formula & space group & theory & remark & excess enthalpy over a mechanical mixture of I41/amd HfSiO4 and I41/amd HfSnO4 [meV/atom] \\
\hline
Hf2SnSiO8 & I-4m2 & SCAN & doubtful: it includes the strain energy of another functional's geometry & 35.32 \\